DFT results

With r2SCAN meta-GGA, we obtain for Fe migration by the vacancy mechanism in Ti2N (P42/mnm) (on Ti's site, paired with a vacancy of Ti) a magnetic moment of Fe at the transition state of 2.47 Bohr magnetons, a relaxation volume at the saddle point of -5.5 Å3 and a closest Fe-N contact in the saddle-point configuration of 1.99 Å. With RPBE on r2SCAN geometries, we obtain for vacancy-mediated Fe diffusion in Si2Ta (P6_222, no. 180) (substituting for Ta, as a complex with a vacant Ta site) a magnetic moment of Fe at the transition state of 0.28 Bohr magnetons. Calculations on Fe interstitial migration in CNTi2 (I4_1/amd, no. 141) (chemically ordered alloy) with PBEsol on r2SCAN geometries yield a Fe magnetic moment in the lowest-energy configuration of 0 Bohr magnetons. With optB86b-vdW on r2SCAN geometries, we obtain for interstitial Fe in Ti3SiC2 (P63/mmc) a Fe magnetic moment of 0 Bohr magnetons. With r2SCAN meta-GGA, we obtain for Fe solute atom at an W lattice site, coherent TB on (112), in W (Im-3m, no. 229) a μ(Fe) at the nearest site to the fault plane of 2.79 Bohr magnetons and a magnetic moment of the iron atom at a site remote from the fault plane of 2.75 Bohr magnetons.